crystal & symmetry & system & theory & remark & result \\
\hline
Zr$_2$Ca$_3$SrS$_4$Te$_4$ & Amm2, #38 & - & GGA-PBEsol & - & density of states within about 0.4 eV of the Fermi level 0.321 states/eV per atom \\
TaNb2MoS8 & Pmm2 & -0.5% uniaxial strain along [100] & r2SCAN+D3(BJ) & - & density of states within about 0.4 eV of the Fermi level 0.531 states/eV per atom; energy relative to the unstrained cell 0.307 meV/atom; uniaxial stress, positive in tension -0.932 GPa \\
ReSnNb$_2$Se$_8$ & Cm, #8 & uniaxially strained by +1.5% along [010] & rev-vdW-DF2 & doubtful: the average over energy may be far from the value at the Fermi level itself, and can even change the other way & density of states within about 0.4 eV of the Fermi level 0.432 states/eV per atom \\
Cu$_2$AgCo$_9$ & P-1, #2 & (001) biaxial strain, ε = -0.5% & GGA-PBEsol & - & density of states within about 0.4 eV of the Fermi level 1.180 states/eV per atom; spin polarisation near the Fermi level -72.21 %; largest spin moment on one atom 1.714 μB; energy relative to the unstrained cell 0.472 meV/atom; mean in-plane stress, positive in tension -1.342 GPa \\
In$_8$CoSc$_2$ & P4/mmm, #123 & - & rVV10 & - & density of states within about 0.4 eV of the Fermi level 0.462 states/eV per atom \\
Ni$_6$Pd$_5$Pt & Pmm2, #25 & - & r²SCAN & - & density of states within about 0.4 eV of the Fermi level 1.165 states/eV per atom; spin polarisation near the Fermi level -68.64 %; largest spin moment on one atom 0.974 μB \\
CrCoSb & Pnma, #62 & - & r²SCAN & - & density of states within about 0.4 eV of the Fermi level 0.638 states/eV per atom; spin polarisation near the Fermi level -3.21 %; largest spin moment on one atom 3.545 μB \\
Ir$_4$WMo$_3$Zr$_4$Hf$_4$ & P-43m, #215 & - & r²SCAN & - & density of states within about 0.4 eV of the Fermi level 0.765 states/eV per atom \\
In$_2$AsP & P4/mmm, #123 & - & vdW-DF3-opt2 & - & density of states within about 0.4 eV of the Fermi level 0.472 states/eV per atom \\
Hg$_2$Cu$_9$Ge & P4/mmm, #123 & with the lattice vectors of Cu$_9$Zn$_2$Ge & LDA & - & density of states within about 0.4 eV of the Fermi level 0.251 states/eV per atom \\
In$_9$Ir$_2$Ca & P6/mmm, #191 & with the lattice vectors of BaIr$_2$In$_9$ & r²SCAN & - & density of states within about 0.4 eV of the Fermi level 0.286 states/eV per atom \\
Sb$_7$GaP$_2$As$_6$ & Pmm2, #25 & with the lattice vectors of In$_7$GaP$_2$As$_6$ & r²SCAN & - & density of states within about 0.4 eV of the Fermi level 0.358 states/eV per atom \\